Calculated properties

interfacial gallium impurity on silicon lattice sites, ScSi(010) on Si(001), incorporated dose: 0.42x10^14 at/cm2 by r2SCAN meta-GGA (remark: the Fermi level reaches a band edge; an idealized interface; this method failed its lab check) → n-type SBH modulation by the interfacial dopant, relative to the undoped contact 0.00 eV